{"compound": "CrMgRh2", "space_group": "Fm-3m, No. 225", "method": "r2SCAN+SOC", "magneto-crystalline anisotropy energy density K_MCA [MJ/m³]": -0.18, "magnetic anisotropy energy (MAE) [meV per magnetic atom]": -0.062}
{"compound": "AuNiY2", "space_group": "P21/m, No. 11", "method": "DFT (r2SCAN)", "principal component of the electric field gradient at the gold site [×10²¹ V/m²]": -19.9, "η_Q(Au)": 0.63}
{"compound": "a-Si15B16C69 (density 2.917 g/cm³)", "method": "r2SCAN+rVV10", "remark": "a learned potential made the glass", "modulus of elasticity in tension [GPa]": 397.603, "mean coordination number": 3.840, "average distance between bonded atoms [Å]": 1.675, "formation energy [eV per atom]": 0.493, "pressure (−Tr(σ)/3) [GPa]": 6.159}
{"compound": "MgBeS2", "space_group": "I-42d", "system": "interstitial Mg, in the growth that favours it most", "method": "r2SCAN with HSE06 band edges", "remark": "further charges may be stable", "midgap formation energy [eV]": 1.80}